Simulation summary

Q: What does r2SCAN+rVV10 give for Ni3In2Bi5 in P-3m1?
A: The formation energy is -0.03 eV per atom.